Calculations on Y3ScAl4Ge4 (space group Cm) with PET-MAD-S 1.6 (machine-learned potential) yield a V/N of 19.7 Å^3/atom.
Calculations on Ga2TaAsO8 (space group Cmmm) with RPA@r²SCAN yield an E_form of -2.14 eV atom⁻¹.
With PBE0, we obtain for Y3Sc2Ga2N7 (space group R-3m) a calculated E_gap of 2.10 eV.
Calculations on MgRuPdIn (space group F-43m) (-2.4% (111) biaxial strain) with PBEsol yield a lowest zone-center optical phonon frequency (negative if imaginary) of 157.4 cm⁻¹.
Calculations on Ba2Ga4Se3STe4 (space group Pm) with r2SCAN yield a total (electronic + ionic) dielectric constant of 10.5.
Calculations on CsClF6 (space group R-3m) with r²SCAN+rVV10 yield a V/N of 16.9 Å^3/atom.
Calculations on BaTiP2 (space group R-3m) (lattice parameters set to BaZrP2 values) with HSE06 yield a lowest zone-center optical phonon frequency (negative if imaginary) of 84.03 cm⁻¹.
Calculations on CuZn2GaTe4 (space group I-42m) (+1.6% (100) biaxial strain) with Hartree-Fock yield a V/N of 32.3 Å^3/atom.